Simulation summary

1. MgO (Fm$\bar{3}$m), Co incorporated on the Mg sublattice, charge 0, spin 3/2, about D2h symmetry, nucleus: Mg with 6 O at 2.09 to 2.10 Å, 4.21 Å from the atom with the most spin, mean of 6 alike: r2SCAN on HSE06 geometries (remark: the isotropic part lacks core polarization) isotropic part of the ²⁵Mg hyperfine tensor -0.63 MHz, anisotropic ²⁵Mg hyperfine coupling constant b (A∥ = a + 2b) -0.12 MHz